DFT results

At the HSE06 (relaxed in HSE06) + transition-state theory with r2SCAN prefactors level, interstitial H in amorphous In-Zn oxide (In:Zn = 1:2) (mean over sites) (remark: a learned potential made the glass; not checked against measurements) shows a common logarithm of the proton jump frequency in s⁻¹ from one O to another over the lowest barrier, charge state +1, at 100 °C of 3.5, a common logarithm of the proton jump frequency in s⁻¹ from one O to another over the lowest barrier, charge state +1, at 250 °C of 6.3 and a common logarithm of the proton jump frequency in s⁻¹ from one O to another over the lowest barrier, charge state +1, at 400 °C of 7.9. At the HSE06 + transition-state theory with r2SCAN prefactors level, hydrogen–vacancy complex (one H in V_O) in low-density amorphous InGaZnO4 with ρ = 5.53 g/cm³ (averaged over sites) (remark: a learned potential made the glass; not checked against measurements) shows a log10 k_hop(100 °C) in s⁻¹, minimum-Ea H migration between metal cations, defect charge +1 of -5.8, a log10 k_hop(250 °C) in s⁻¹, minimum-Ea H migration between metal cations, defect charge +1 of -0.2 and a log10 k_hop(400 °C) in s⁻¹, minimum-Ea H migration between metal cations, defect charge +1 of 2.8. At the HSE06 + transition-state theory with r2SCAN prefactors level, the V_O-2H complex in a-InGaZnO with In:Ga:Zn = 3:1:2 (averaged over sites) (remark: a learned potential made the glass; not checked against measurements; in r2SCAN it would probably ionise first at some sites) shows a log10 k_hop(100 °C) in s⁻¹, minimum-Ea H migration between metal cations, defect charge 0 of 2.7, a log10 k_hop(250 °C) in s⁻¹, minimum-Ea H migration between metal cations, defect charge 0 of 5.5 and a log10 k_hop(400 °C) in s⁻¹, minimum-Ea H migration between metal cations, defect charge 0 of 7.1. According to HSE06 + transition-state theory with r2SCAN prefactors, (H2)_i in a-InZnO (In:Zn = 5:1) (void-adjacent site average) (remark: a learned potential made the glass; not checked against measurements) has a lg of the lowest-barrier H2 → metal–H + hydroxyl rate in s⁻¹, 0 charge state, 100 °C of 4.0, a lg of the lowest-barrier H2 → metal–H + hydroxyl rate in s⁻¹, 0 charge state, 250 °C of 6.4 and a lg of the lowest-barrier H2 → metal–H + hydroxyl rate in s⁻¹, 0 charge state, 400 °C of 7.8. According to r2SCAN + transition-state theory, an interstitial H2 molecule in amorphous In-Ga-Zn oxide (In:Ga:Zn = 4:2:3) (void-adjacent site average) (remark: a learned potential made the glass; not checked against measurements) has a log10 rate of the lowest-barrier H2 diffusion hop, in s⁻¹, charge state 0, T = 100 °C of -7.9, a log10 rate of the lowest-barrier H2 diffusion hop, in s⁻¹, charge state 0, T = 250 °C of -2.0 and a log10 rate of the lowest-barrier H2 diffusion hop, in s⁻¹, charge state 0, T = 400 °C of 1.2. According to r2SCAN + transition-state theory, an O vacancy holding two H in amorphous Ga-Zn oxide (Ga:Zn = 2:1) (mean over sites) (remark: a learned potential made the glass; not checked against measurements) has a log10 of the lowest-barrier hop rate per second, two H on metals → H2, charge 0, 100 °C of -4.1, a log10 of the lowest-barrier hop rate per second, two H on metals → H2, charge 0, 250 °C of 0.8 and a log10 of the lowest-barrier hop rate per second, two H on metals → H2, charge 0, 400 °C of 3.6. At the HISS + transition-state theory with r2SCAN prefactors level, (H2)_i in a-InZnO (In:Zn = 1:3) (void-adjacent site average) (remark: a learned potential made the glass; not checked against measurements) shows a log10 rate of the lowest-barrier H2 diffusion hop, in s⁻¹, charge state 0, T = 100 °C of 0.4, a log10 rate of the lowest-barrier H2 diffusion hop, in s⁻¹, charge state 0, T = 250 °C of 3.9 and a log10 rate of the lowest-barrier H2 diffusion hop, in s⁻¹, charge state 0, T = 400 °C of 5.9. At the HSE06 + transition-state theory with r2SCAN prefactors level, H interstitial in amorphous In-Zn-O (In:Zn = 1:1) (averaged over sites) (remark: a learned potential made the glass; not checked against measurements; only 6 of 28 sites gave a value; in r2SCAN it would probably ionise first at some sites; a larger cell would probably lower r2SCAN's barrier at most sites) shows an order of magnitude (log10) of the per-second rate of the lowest-barrier hop from H on metal to hydroxyl at 100 °C, charge -1 of 2.2, an order of magnitude (log10) of the per-second rate of the lowest-barrier hop from H on metal to hydroxyl at 250 °C, charge -1 of 5.3 and an order of magnitude (log10) of the per-second rate of the lowest-barrier hop from H on metal to hydroxyl at 400 °C, charge -1 of 7.0. At the DD-PBE0 + transition-state theory with r2SCAN prefactors level, H_O (one H on an O site) in amorphous In-Ga-Zn oxide with In:Ga:Zn = 10:1:1 (averaged over sites) (remark: a learned potential made the glass; not checked against measurements; in r2SCAN it would probably ionise first at some sites) shows an order of magnitude (log10) of the per-second rate of the lowest-barrier hop from H on metal to hydroxyl at 100 °C, charge +1 of -1.0, an order of magnitude (log10) of the per-second rate of the lowest-barrier hop from H on metal to hydroxyl at 250 °C, charge +1 of 3.1 and an order of magnitude (log10) of the per-second rate of the lowest-barrier hop from H on metal to hydroxyl at 400 °C, charge +1 of 5.4. At the r2SCAN + transition-state theory level, interstitial H in a non-crystalline In-Ga-Zn mixed oxide (In:Ga:Zn = 2:1:2 by moles of metal) (averaged over sites) (remark: a learned potential made the glass; not checked against measurements; in r2SCAN it would probably ionise first at some sites) shows a log10 k_hop(100 °C) in s⁻¹, minimum-Ea H migration between metal cations, defect charge -1 of 1.9, a log10 k_hop(250 °C) in s⁻¹, minimum-Ea H migration between metal cations, defect charge -1 of 5.2 and a log10 k_hop(400 °C) in s⁻¹, minimum-Ea H migration between metal cations, defect charge -1 of 7.0. At the DD-PBE0 + transition-state theory with r2SCAN prefactors level, interstitial H in a non-crystalline In-Ga-Zn mixed oxide (In:Ga:Zn = 3:1:1 by moles of metal) (averaged over sites) (remark: a learned potential made the glass; not checked against measurements; in r2SCAN it would probably ionise first at some sites) shows a log10 k_hop(100 °C) in s⁻¹, minimum-Ea H migration between metal cations, defect charge -1 of 3.0, a log10 k_hop(250 °C) in s⁻¹, minimum-Ea H migration between metal cations, defect charge -1 of 5.6 and a log10 k_hop(400 °C) in s⁻¹, minimum-Ea H migration between metal cations, defect charge -1 of 7.3. At the DD-PBE0 + transition-state theory with r2SCAN prefactors level, an interstitial H2 molecule in amorphous In-Ga-Zn oxide (In:Ga:Zn = 1:3:2) (void-adjacent site average) (remark: a learned potential made the glass; not checked against measurements) shows a log10 rate of the lowest-barrier H2 diffusion hop, in s⁻¹, charge state 0, T = 100 °C of -0.8, a log10 rate of the lowest-barrier H2 diffusion hop, in s⁻¹, charge state 0, T = 250 °C of 3.0 and a log10 rate of the lowest-barrier H2 diffusion hop, in s⁻¹, charge state 0, T = 400 °C of 5.0. At the r2SCAN + transition-state theory level, an O vacancy holding one H in amorphous In-Zn oxide (In:Zn = 2:1) (mean over sites) (remark: a learned potential made the glass; not checked against measurements; in r2SCAN it would probably ionise first at some sites) shows an order of magnitude (log10) of the per-second rate of the lowest-barrier hop from H on metal to hydroxyl at 100 °C, charge +1 of -1.4, an order of magnitude (log10) of the per-second rate of the lowest-barrier hop from H on metal to hydroxyl at 250 °C, charge +1 of 2.7 and an order of magnitude (log10) of the per-second rate of the lowest-barrier hop from H on metal to hydroxyl at 400 °C, charge +1 of 5.1. According to r2SCAN + transition-state theory, an O vacancy holding two H in amorphous In-Ga oxide (In:Ga = 1:5) (mean over sites) (remark: a learned potential made the glass; not checked against measurements) has a log10 of the lowest-barrier hop rate per second, two H on metals → H2, charge 0, 100 °C of -4.7, a log10 of the lowest-barrier hop rate per second, two H on metals → H2, charge 0, 250 °C of 0.5 and a log10 of the lowest-barrier hop rate per second, two H on metals → H2, charge 0, 400 °C of 3.4. According to r2SCAN + transition-state theory, the V_O-2H complex in a-InGaO with In:Ga = 3:1 (averaged over sites) (remark: a learned potential made the glass; not checked against measurements; in r2SCAN it would probably ionise first at some sites) has a log10 k_hop(100 °C) in s⁻¹, minimum-Ea H migration between metal cations, defect charge 0 of 3.1, a log10 k_hop(250 °C) in s⁻¹, minimum-Ea H migration between metal cations, defect charge 0 of 6.0 and a log10 k_hop(400 °C) in s⁻¹, minimum-Ea H migration between metal cations, defect charge 0 of 7.6. At the HSE06 (relaxed in HSE06) + transition-state theory with r2SCAN prefactors level, an H at an O vacancy site in amorphous In Ga oxide with In and Ga in the atomic ratio 1:2 (averaged over sites) (remark: a learned potential made the glass; not checked against measurements) shows an order of magnitude (log10) of the per-second rate of the lowest-barrier hop from H on metal to hydroxyl at 100 °C, charge +1 of -2.5, an order of magnitude (log10) of the per-second rate of the lowest-barrier hop from H on metal to hydroxyl at 250 °C, charge +1 of 2.0 and an order of magnitude (log10) of the per-second rate of the lowest-barrier hop from H on metal to hydroxyl at 400 °C, charge +1 of 4.6. At the HSE06 (relaxed in HSE06) + transition-state theory with r2SCAN prefactors level, an O vacancy holding one H in amorphous In2O3 (mean over sites) (remark: a learned potential made the glass; not checked against measurements; in r2SCAN it would probably ionise first at some sites) shows an order of magnitude (log10) of the per-second rate of the lowest-barrier hop from H on metal to hydroxyl at 100 °C, charge +1 of -2.3, an order of magnitude (log10) of the per-second rate of the lowest-barrier hop from H on metal to hydroxyl at 250 °C, charge +1 of 2.1 and an order of magnitude (log10) of the per-second rate of the lowest-barrier hop from H on metal to hydroxyl at 400 °C, charge +1 of 4.6. According to r2SCAN + transition-state theory, an O vacancy in amorphous In-Ga-Zn oxide (In:Ga:Zn = 2:1:3) (mean over sites) (remark: a learned potential made the glass; not checked against measurements) has a log10 k_hop(100 °C) in s⁻¹, minimum-Em vacancy jump, vacancy charge +2 of 6.1, a log10 k_hop(250 °C) in s⁻¹, minimum-Em vacancy jump, vacancy charge +2 of 8.1 and a log10 k_hop(400 °C) in s⁻¹, minimum-Em vacancy jump, vacancy charge +2 of 9.2. According to DD-PBE0 + transition-state theory with r2SCAN prefactors, two H at a single O vacancy site in Ga2O3 in the amorphous phase (averaged over sites) (remark: a learned potential made the glass; not checked against measurements) has a log10 of the lowest-barrier hop rate per second, two H on metals → H2, charge 0, 100 °C of -6.3, a log10 of the lowest-barrier hop rate per second, two H on metals → H2, charge 0, 250 °C of -0.8 and a log10 of the lowest-barrier hop rate per second, two H on metals → H2, charge 0, 400 °C of 2.3. According to HISS + transition-state theory with r2SCAN prefactors, H interstitial in amorphous Ga-Zn-O (Ga:Zn = 1:1) (averaged over sites) (remark: a learned potential made the glass; not checked against measurements; in r2SCAN it would probably ionise first at some sites; a larger cell would probably lower r2SCAN's barrier at some sites) has an order of magnitude (log10) of the per-second rate of the lowest-barrier hop from H on metal to hydroxyl at 100 °C, charge -1 of -7.5, an order of magnitude (log10) of the per-second rate of the lowest-barrier hop from H on metal to hydroxyl at 250 °C, charge -1 of -1.5 and an order of magnitude (log10) of the per-second rate of the lowest-barrier hop from H on metal to hydroxyl at 400 °C, charge -1 of 1.9. At the HISS + transition-state theory with r2SCAN prefactors level, interstitial H in a non-crystalline In-Ga-Zn mixed oxide (In:Ga:Zn = 2:3:1 by moles of metal) (averaged over sites) (remark: a learned potential made the glass; not checked against measurements; in r2SCAN it would probably ionise first at some sites) shows a log10 k_hop(100 °C) in s⁻¹, minimum-Ea H migration between metal cations, defect charge -1 of -0.5, a log10 k_hop(250 °C) in s⁻¹, minimum-Ea H migration between metal cations, defect charge -1 of 3.4 and a log10 k_hop(400 °C) in s⁻¹, minimum-Ea H migration between metal cations, defect charge -1 of 5.6. According to DD-PBE0 + transition-state theory with r2SCAN prefactors, an interstitial H2 molecule in amorphous In-Ga-Zn oxide (In:Ga:Zn = 1:4:1) (void-adjacent site average) (remark: a learned potential made the glass; not checked against measurements) has a lg of the lowest-barrier H2 → metal–H + hydroxyl rate in s⁻¹, 0 charge state, 100 °C of 1.6, a lg of the lowest-barrier H2 → metal–H + hydroxyl rate in s⁻¹, 0 charge state, 250 °C of 4.6 and a lg of the lowest-barrier H2 → metal–H + hydroxyl rate in s⁻¹, 0 charge state, 400 °C of 6.2. At the r2SCAN + transition-state theory level, the V_O-2H complex in a-InGaZnO with In:Ga:Zn = 3:2:1 (averaged over sites) (remark: a learned potential made the glass; not checked against measurements; in r2SCAN it would probably ionise first at some sites) shows a log10 k_hop(100 °C) in s⁻¹, minimum-Ea H migration between metal cations, defect charge 0 of 1.6, a log10 k_hop(250 °C) in s⁻¹, minimum-Ea H migration between metal cations, defect charge 0 of 4.7 and a log10 k_hop(400 °C) in s⁻¹, minimum-Ea H migration between metal cations, defect charge 0 of 6.5. At the r2SCAN + transition-state theory level, interstitial H in a non-crystalline In-Ga-Zn mixed oxide (In:Ga:Zn = 1:2:1 by moles of metal) (averaged over sites) (remark: a learned potential made the glass; not checked against measurements; in r2SCAN it would probably ionise first at some sites) shows a log10 k_hop(100 °C) in s⁻¹, minimum-Ea H migration between metal cations, defect charge -1 of 1.8, a log10 k_hop(250 °C) in s⁻¹, minimum-Ea H migration between metal cations, defect charge -1 of 5.0 and a log10 k_hop(400 °C) in s⁻¹, minimum-Ea H migration between metal cations, defect charge -1 of 6.8.